According to PBE0-D3(BJ)/SMD//B3LYP-D4, Si-Ge bond oxidation by H2O2 + H3O⁺ (aqueous, SiH2(GeH3)-GeH3 cluster as a model for SiGe) (3 additional explicit water molecules, 1 M preassociated etchant, single-step oxidation) (remark: this method missed its lab check) has a ΔG(separated reactants → reactant complex) at 25 °C of 16.2 kJ/mol, a Gibbs energy of the transition state relative to the separated reactants (Si-O forms, Ge-O forms, Si-Ge breaks, O-O breaks and 2 H transfers, 25 °C) of 121.4 kJ/mol and a product-complex free energy at 25 °C, referenced to the free reactants of -397.7 kJ/mol. At the DLPNO-CCSD(T)/CBS//B3LYP-D4 plus ωB97M-V/SMD solvation level, OH⁻-induced B–F cleavage of the [B(OH)3-F]⁻ anion in water (1 M etchant, +3 explicit H2O, dissociative route) (remark: this method missed its lab check; continuum solvation is poor at so high a charge) shows a ΔG(separated reactants → reactant complex) at 25 °C of 38.1 kJ/mol, a Gibbs energy of the first transition state relative to the separated reactants (B-F breaks, 25 °C) of 57.5 kJ/mol, an intermediate-state free energy ΔG measured from the separate reactants at 25 °C (bond ruptured, nothing bound in its place) of 26.5 kJ/mol, a ΔG(TS2, B–O formation + H transfer) vs. separated reactants at 25 °C of 66.2 kJ/mol and a product-complex free energy at 25 °C, referenced to the free reactants of 2.8 kJ/mol. According to PBE0-D3(BJ)/SMD//B3LYP-D4, the aqueous cleavage of the Ge-H bond of GeH(GeH3)2-H (a cluster model of germanium) by HF with H3O⁺ (explicit solvation by 3 extra waters, 1 molar etchant in preassociated form, direct channel, not via an adduct) (remark: this method missed its lab check) has a ΔG(separated reactants → reactant complex) at 25 °C of 26.6 kJ/mol, a free energy change at 25 °C from the separate reactants to the transition state for Ge-F bond making, Ge-H bond breaking and 3 H transfers of 130.1 kJ/mol and a product-complex free energy at 25 °C, referenced to the free reactants of 18.2 kJ/mol. According to LC-ωPBE-D3(BJ)/SMD//B3LYP-D4, Si–Sn bond cleavage in SiH2(OH)-SnH3 (a cluster model of SiGeSn) by OH⁻ in aqueous solution (plus 3 explicit H2O, etchant conc. 1 M, proceeding associatively) (remark: this method missed its lab check) has a ΔG(separated reactants → reactant complex) at 25 °C of -11.3 kJ/mol, a G_rel of the Si–O bond-forming, H-transfer transition state TS1 (25 °C, zero at separated reactants) of 43.7 kJ/mol, a G_rel of the 1st intermediate (adduct, T = 25 °C, referenced to separated reactants) of 16.7 kJ/mol, a ΔG of TS2 vs. separated reactants (Si–Sn cleavage, 25 °C) of 33.3 kJ/mol, a Gibbs free energy of the second intermediate (bond cleaved, new group on the central atom) relative to the separated reactants at 25 °C of -37.1 kJ/mol and a free energy of the H-transfer transition state TS3 relative to the isolated reactants at 25 °C of -12.2 kJ/mol.